compound & space group & case & functional & remark & result \\
\hline
trigonal ScLaO3 & No. 156 & - & SCAN & - & CBM effective mass 1.00 m_e \\
tetragonal ordered Al0.75In0.25 & No. 139 & -2% isotropic strain within the (001) plane & RPBE & doubtful & Fermi velocity averaged over the Fermi surface 14.62 10⁵ m/s \\
monoclinic ordered Sn0.125Si0.875C & No. 8 & uniaxially strained by -3% along [001] & PBE & - & calculated minimum direct band gap 1.518 eV \\
cubic VGe3 & No. 223 & - & PBEsol & - & ΔEf 0.15 eV/atom \\